Simulation summary

4H-carborundum, C_Si–O_C pair, 4H polytype, charge +1, spin 1/2, on the hexagonal site of C and the quasi-cubic site of Si, about Cs symmetry, nucleus: C with 4 Si at 1.88 to 1.90 Å, 4.42 Å from the atom with the most spin
functional: r2SCAN on HSE06 geometries
remark: in a test radical the isotropic part was over 25% off the all-electron value
isotropic HFCC for ¹³C: 18.8 MHz
dipolar part of the ¹³C hyperfine interaction, (A∥ − A_iso)/2: 1.76 MHz